DFT (r2SCAN) run on HfN₃NbTi(010) (space group No. 44), 8.7 Å thick layer finished: surface energy = 1.6 J/m²